Computed values

DD-RSH-CAM run on cubic Ga3AlP4 (No. 215), Na substitutional on Al (Na_Al), ordered alloy (remark: this charge state isn't settled) finished: nearest-neighbor Na-P distance (charge state -2) = 2.53 Å, off-centre displacement of the Na atom at charge -2 = 0.03 Å